Calculated properties

[r2SCAN+rVV10] isolated slab with 5 metal-atom layers built from bulk antipolar Pbca ZrO₂ in the (211) orientation, hkl for a 10.1 × 5.3 × 5.1 Å cell, ε_biax = -1.5%, bare (remark: not checked against measurements; the k-mesh can miss a band edge): electron affinity (from the bulk band edge, mean of both faces) = 3.18 eV
[ωB97M-V//ωB97X-D3(BJ)] H₂O⁺ + Al + 2e⁻ fragmentation channel of gas-phase Al(OH₂) under electron ionization (remark: not checked against measurements; a structure keeps a stray imaginary mode; the neutral has a lower form): thermochemical threshold energy at 0 K = 12.79 eV
[r2SCAN+rVV10] AlN(10-10), with one OH on each top Al and one H on each top N, etch step *Al + *OH + HF(g) → *Al-F + H2O(g) (HF turning OH into H2O), 0.93 nm² cell (remark: not checked against measurements; the surface is metastable, as it has a lower form): activation barrier (from the adsorbed state) = 0.30 eV, transition-state energy (relative to the separated reactants) = -0.50 eV, reverse barrier (from the adsorbed products) = 0.42 eV, overall barrier (largest rise from any state to a later one, desorption included) = 0.49 eV
[ωB97X-D3(BJ)] reactant complex of the gas-phase oxidative addition Rh(acac)(CO) + N2H4 → Rh(acac)(NH2)2(CO), singlet; acac: acetylacetonate: N-N distance (bond that the reaction breaks) = 1.46 Å, N-N Mayer bond order (bond that the reaction breaks) = 1.05, Rh-N distance (shorter bond that the reaction forms) = 2.07 Å, Rh-N Mayer bond order (shorter bond that the reaction forms) = 0.57, Rh-N distance (longer bond that the reaction forms) = 2.99 Å, Rh-N Mayer bond order (longer bond that the reaction forms) = 0.04
[optB88-vdW//rev-vdW-DF2] reaction 14/3 Rh(s) + B2H6(g) → 2/3 Rh7B3(s) + 3 H2(g) (remark: not checked against measurements): electronic reaction energy = -1.39 eV, reaction free energy with each gas at 1 bar (200 °C) = -2.88 eV, reaction free energy with each gas at 1 bar (300 °C) = -3.12 eV, reaction free energy with each gas at 1 bar (400 °C) = -3.36 eV
[HSE06//r2SCAN+rVV10] HCl-covered hydroxylated anatase TiO₂(001) (terminal OH density 4.7 nm⁻², HCl coverage 0.8 nm⁻²), removal of one surface atom as H2O(g), 1.28 nm² surface cell (remark: not checked against measurements; a rebuilt layer, which a real surface needn't reach; an upper bound): removal energy (at the easiest site found, with any ligands taken from the surface) = 0.55 eV
[DFT-r2SCAN] Os (space group P6₃/mmc), I2 stacking fault on (0001), εzz = −3% (z ∥ plane normal), enthalpy at the corresponding fixed σzz (remark: not checked against measurements): fault energy = 1046 mJ/m²
[non-spin-polarized r2SCAN+rVV10//rev-vdW-DF2 in VASP] reaction SiCl3I* → SiCl3* + I* on tetragonal WSi2(112) (remark: the same calculation in rev-vdW-DF2 missed its lab check; these minima needn't be the lowest): forward barrier from the local minimum just before the transition state = 0.416 eV, reverse barrier from the local minimum just after the transition state = 2.151 eV
[r2SCAN ΔSCF] InGaZnO₄ (amorphous, low density, 4.75 g/cm³), In atom (with a share of the trapped electrons; neighbours O at 2.15, 2.19 and 2.33 Å; nearest metal In at 2.87 Å; 2.96 Å from the defect) at an O vacancy holding one H (charge -1; as H on metal; the missing O was bonded to 2 In, 1 Ga and 1 Zn; nearest metals Ga at 1.7 Å, Zn at 2.6 Å, In at 2.6 Å, In at 3.0 Å and Zn at 3.4 Å) (remark: not checked against measurements; a learned potential made the glass; it may ionize in a larger cell; metals trap two of the electrons, and in HSE06 such forms are almost never as stable as charge +1; includes a lasting rearrangement of the glass; without the cell's charged background, about 0.2 eV higher per unit of positive charge): core-level In 3d binding-energy shift (relative to its element's mean in the defect-free film) = -0.75 eV
[r2SCAN-D4/SMD//B3LYP-D4] the aqueous cleavage of the Ge-Te bond of GeH2(OH)-TeGeH3 (a cluster model of GeTe) by HBr, 3 further explicit waters, etchant at 1 mol/L, its parts already together, direct path with no adduct (remark: this method missed its lab check; the vibrations don't confirm a saddle): Gibbs energy barrier at 25 °C (largest rise from the reactants or any minimum reached first) = 63.3 kJ/mol, log10 of the Eyring rate per bond in s⁻¹ (25 °C, 1 mol/L of preassociated etchant) = 1.7
[transition-state theory on ωB97M-V//r2SCAN+rVV10] amorphous HfO2 with 6.7 OH per nm², reaction [C6H6N]* + HfCp(NMe2)3 → NMe2* + [C6H6N]Hf(C5H5)(NMe2)2 (HfCp(NMe2)3 = (cyclopentadienyl)tris(dimethylamido)hafnium) at a full inhibitor layer of aniline (bound by aniline + OH* → C6H6N* + H2O; 4.2 per nm²), 1.19 nm² cell, gas at 10 Pa (remark: not checked against measurements; from a constrained structure, not a true saddle; one patch of a glass that a learned potential made; with estimated vibrations): log10 of the rate constant of the reaction from the adsorbed state in s⁻¹ (250 °C) = -25.2
[rev-vdW-DF2] gaseous MoCl4O, the monomer of Mo2O2Cl8, from the crystal with space group P-1, 1 formula unit per primitive cell: dipole moment = 0.35 D, lowest harmonic wavenumber = 37 cm-1
[harmonic transition-state theory on rev-vdW-DF2] the reaction CCHCC* → CCHC* + C* on Ir(211) (remark: this method missed its lab check on barriers): log10 of the forward rate constant in s⁻¹ (200 °C) = -2.8, log10 of the forward rate constant in s⁻¹ (300 °C) = 0.0, log10 of the forward rate constant in s⁻¹ (400 °C) = 1.9, log10 of the backward rate constant in s⁻¹ (300 °C, per site at unit coverages) = -3.3
[r2SCAN + Boltzmann transport] C54 TiSi2(001) with one adsorbed O atom per cell, 157 Å² surface cell, with a the shortest axis and c the longest (remark: this method missed its lab check on pure metals; the bare face reconstructs in this cell): diffuseness 1 - p of electron scattering (share of drift momentum lost, 0 if specular) = 0.562, added resistivity times thickness per surface of a thick film (averaged over current directions) = 9.24 μΩ cm nm, added resistivity times thickness per surface of a thick film (current along [100]) = 9.20 μΩ cm nm, added resistivity times thickness per surface of a thick film (current along [010]) = 9.28 μΩ cm nm, diffuse-scattering cross-section per defect = 47.1 Å², rise in resistivity times thickness over the clean surface's, scaled to one defect per nm² = 7.73 μΩ cm nm
[RPBE//rev-vdW-DF2] layer of adsorbed NH on the Si-terminated IrSi(011) slab (axes labelled so that b < a < c), surface cell area 1.57 nm² (remark: not checked against measurements; the surface itself rearranges; at best metastable in rev-vdW-DF2; the thin slab's top layer has slid): mean formation energy per adsorbate (17.8 per nm², against NH3(g) and H2(g)) = 1.32 eV
[LAK on r2SCAN geometries] a-In-Zn-O (cation ratio In:Zn = 1:1), In atom (bonded to 6 O; 3.46 Å from the defect) at interstitial H (charge +1; as a hydroxyl; nearest metals Zn at 2.3 Å, Zn at 2.5 Å, In at 2.7 Å, Zn at 2.7 Å and In at 2.9 Å) (remark: such values missed their lab check, which had only other elements; a learned potential made the glass; includes a lasting rearrangement of the glass): quadrupole coupling C_Q of ¹¹⁵In = 273 MHz
[rev-vdW-DF2//r2SCAN+rVV10] CF₂ adsorbate on the (010) face of fluorinated β-Ga₂O₃, 2.9 terminal F/nm² and 8.7 bridging F/nm², intact molecule, surface coverage 0.73 nm^-2 (remark: not checked against measurements; the surface is metastable, as it has a lower form; a bond of the surface opens): adsorption energy (negative if bound) = -1.70 eV
[RPBE ΔSCF on r2SCAN+rVV10 geometries] bare W(110), N atom (bonded to 2 C, and to W of the surface) of intact adsorbed pyridine, coverage 0.88 per nm² (remark: its lab check passed, but had no case like this): core-level N 1s binding energy (from the Fermi level, calibrated to one measured line) = 398.03 eV
[ωB97M-V//r2SCAN+rVV10] adsorbed SiH₃(NiPr₂) on clean InP(110), intact molecule, surface coverage 0.68 nm^-2 (remark: the same calculation in r2SCAN+rVV10 missed its lab check): adsorption energy (negative if bound) = -1.01 eV
[a collision-limit estimate on ωB97M(2)//PBE0-D3(BJ)] the gas-phase reaction AsFCl2 → AsCl2 + F (remark: not checked against measurements): log10 of an upper bound on the high-pressure rate constant in s⁻¹ (200 °C) = -31.7, log10 of an upper bound on the high-pressure rate constant in s⁻¹ (300 °C) = -23.2, log10 of an upper bound on the high-pressure rate constant in s⁻¹ (400 °C) = -17.3
[HSE06 (partly with r2SCAN force constants) + T-matrix and Boltzmann transport] cubic BAs (space group F-43m), Cu on B's site, charge -2, no free-carrier scattering, 1e20 defects/cm³ (remark: the same calculation in r2SCAN missed its lab check on dopants that give free carriers): mean phonon-defect scattering rate from the force-constant change alone (1.5 THz) = 0.22 ns⁻¹, mean phonon-defect scattering rate from the force-constant change alone (2 THz) = 0.75 ns⁻¹, mean phonon-defect scattering rate from the force-constant change alone (3 THz) = 5.9 ns⁻¹, mean phonon-defect scattering rate from the force-constant change alone (4 THz) = 75 ns⁻¹, mean phonon-defect scattering rate from the force-constant change alone (6 THz) = 64 ns⁻¹, mean phonon-defect scattering rate from the force-constant change alone (8 THz) = 35 ns⁻¹
[a mean-field microkinetic model on rev-vdW-DF2 (worse than guessing on published processes)] Mo(CO)₆/SiHCl₃/H₂ thermal ALD of MoSi₂ (dosed in that order) on Si-terminated t-MoSi₂(112) (t = tetragonal), doses: 10 Pa for 2 s then 100 Pa for 10 s then 100 Pa for 10 s, with 5 s purges (remark: this model missed its lab check; the model has no sink for the precursor's carbon, so any that stays limits growth; no growth of MoSi2; that may be false, as this functional puts deposition too far uphill): net Mo growth per cycle (100 °C) = 0.00 atoms/nm², net Si growth per cycle (100 °C) = 0.00 atoms/nm², net Mo growth per cycle (200 °C) = 0.00 atoms/nm², net Si growth per cycle (200 °C) = 0.00 atoms/nm², net Mo growth per cycle (400 °C) = 0.0076 atoms/nm², net Si growth per cycle (400 °C) = 0.015 atoms/nm²
[r2SCAN+rVV10] Mn on free-standing 1L h-BN with a V_B under +6% biaxial strain (tensile) (remark: this method missed its lab check): binding energy (at its deepest site, against the free atom, positive if bound) = 8.59 eV, energy relative to the free atom (at the transition state for passing through) = -8.58 eV, energy relative to bulk Mn (at its deepest site) = -5.13 eV, energy relative to bulk Mn (at the transition state for passing through) = -5.12 eV
[transition-state theory on r2SCAN+rVV10] silicon (100)-(2×1) surface in which every dimer carries one OH group and one hydrogen atom (OH always on the same side of the row), reaction Si-H* + Ru(EtCp)2 → Si-Ru(EtCp)* + EtCpH (Ru(EtCp)2 = bis(ethylcyclopentadienyl)ruthenium) at a full inhibitor layer of (dimethylamino)trimethylsilane (bound by SiMe3(NMe2) + H* → SiC3H9* + C2H7N; 3.4 per nm²), 1.18 nm² supercell, gas pressure 10 Pa (remark: not checked against measurements; crowded by its periodic images; from a constrained structure, not a true saddle; with estimated vibrations): log10 of the prefactor of the reaction from the adsorbed state in s⁻¹ (250 °C) = 11.1, log10 of the rate constant of the reaction from the adsorbed state in s⁻¹ (250 °C) = -63.9
[optB88-vdW//rev-vdW-DF2] TaF5 adsorbed on N-terminated ε-TaN(10-11) (remark: the same calculation in rev-vdW-DF2 missed its lab check; some starts fell apart, so it may be short-lived): adsorption energy (negative if bound) = -3.49 eV, formation energy (against Ta(s), HF(g) and H2(g)) = -9.21 eV
[DFT-HSE06] quartz (SiO₂) (space group P3₂21), Sn on the Si site complexed with F on the O site (Sn_Si–F_O), charge 0, spin 1/2, about C1 symmetry, nucleus: Sn with 3 O at 1.93 to 1.97 Å, part of the defect and with the most spin (remark: the isotropic part lacks core polarization): principal ¹¹⁹Sn hyperfine value (smallest in size) = -15189 MHz, principal ¹¹⁹Sn hyperfine value (middle in size) = -15197 MHz, principal ¹¹⁹Sn hyperfine value (largest in size) = -16092 MHz
[RPBE + defect scattering theory] Al3V (space group I4/mmm), D022 structure (remark: not checked against measurements; only the initial slope, as a whole at.% may add far less; it's magnetic in only some functionals): residual resistivity per at.% of excess V (dilute limit, with V on Al's site as the compensating defect, at the 2b Al site) = 112 μΩ cm
[DFT-HSE06] interstitial F in amorphous In-Ga-Zn oxide (In:Ga:Zn = 1:4:1), at a site where it rests at charge -1 as a fluoride ion, with F bonded to Ga at 1.94 Å, In at 2.32 Å, Fermi level at the conduction band minimum, against ½F2 (remark: a learned potential made the glass; not checked against measurements; one site in one model): formation energy (charge -1) = -3.29 eV
[LC-ωPBE-D3(BJ)/SMD//B3LYP-D4 with no outer waters] aqueous conversion of [Hf(NH2O)(OH)(H2O)5]²⁺ (distorted dodecahedral, singlet, ligand bound by 1 O on N and 1 amine N) to [Hf(NH2OH)(OH)2(H2O)4]²⁺ (pentagonal bipyramidal, singlet, ligand bound by 1 O on N, protonated at amine N), balanced by liquid water; ligand, in any protonation state: hydroxylamine (remark: not checked against measurements): standard Gibbs energy change at 25 °C = -10.7 kJ/mol
[HSE06 on r2SCAN geometries] amorphous oxide with a metal composition of In:Ga:Zn = 1:1:2, Ga atom (with a share of the trapped electrons; neighbours O at 1.86, 1.92 and 1.96 Å; nearest metal Zn at 2.57 Å; 1.54 Å from the defect) at an O vacancy (charge 0; the missing O was bonded to 1 Ga and 2 Zn; nearest metals Ga at 1.5 Å, Zn at 1.6 Å, Zn at 2.0 Å, Zn at 3.5 Å and Zn at 3.6 Å) (remark: such values missed their lab check; a learned potential made the glass): quadrupole coupling C_Q of ⁷¹Ga = -21.7 MHz, field-gradient asymmetry η = 0.49
[transition-state theory on r2SCAN+rVV10] H-terminated Si(001)-(2×1), reaction H* + H* → H2(g) (recombinative desorption) at neighbouring atoms of two dimers in one row (Si-H and C-H), 2.36 nm² surface cell (remark: this method missed its lab check on barriers): log10 of the rate constant of crossing the barrier in s⁻¹ (400 °C) = -8.9, log10 of the rate constant of crossing the barrier in s⁻¹ (600 °C) = -3.7, log10 of the rate constant of crossing the barrier in s⁻¹ (800 °C) = -0.5, log10 of the rate constant of crossing the barrier in s⁻¹ (1000 °C) = 1.8
[DFT-r2SCAN] cubic BN, O on the N site (O_N), M_tot = 1 μ_B at q = 0, M_tot = 0 μ_B at q = -1 (remark: one charge is never the lowest (negative U); such values missed their lab check): relaxation energy (charge 0, from the geometry of charge -1) = 2.02 eV, Huang Rhys factor (charge 0, from the geometry of charge -1) = 21, effective phonon energy (charge 0, along the 0/-1 configuration coordinate) = 95 meV, relaxation energy (charge -1, from the geometry of charge 0) = 0.77 eV, Huang Rhys factor (charge -1, from the geometry of charge 0) = 7.3, effective phonon energy (charge -1, along the 0/-1 configuration coordinate) = 97 meV